{"formula": "Zn2PBr", "sg": "I-42d", "xc": "r²SCAN+D3(BJ)-ATM", "static εr": 12.1}
{"formula": "NaAlSe2", "sg": "C2", "xc": "PBEsol", "static εr": 4.8}
{"formula": "hexagonal La2O3", "case": "+3% uniaxial strain along [11-20], other dimensions held", "xc": "r2SCAN", "static εr": 31.4, "experimental value": "unstrained La2O3 (hexagonal, P-3m1): static permittivity 30"}
{"formula": "MgZn5S4Se2", "sg": "P3m1", "case": "-2% biaxial strain in the (0001) plane", "xc": "PBEsol", "static εr": 8.8}
{"formula": "TlSbTeO6", "sg": "P312", "case": "-1% biaxial strain in the (0001) plane", "xc": "PBEsol", "static εr": 11.2}
{"formula": "Y4Si3GeO14", "sg": "Pm", "xc": "r2SCAN", "static εr": 9.5}
{"formula": "Na2ScGaS4", "sg": "I-4", "xc": "r²SCAN+D3(BJ)", "static εr": 7.9}
{"formula": "β-TaNO", "sg": "P21/c", "case": "-2% biaxial strain in the (001) plane", "xc": "r2SCAN", "static εr": 23.9}